TiCo4Al3 (P4/mmm, no. 123); r2SCAN meta-GGA; enthalpy of formation -0.53 eV atom⁻¹
GaBiSe (R-3m, no. 166); SevenNet-0 (machine-learned potential) (remark: doubtful: it includes the strain energy of another functional's geometry); enthalpy of formation -0.30 eV atom⁻¹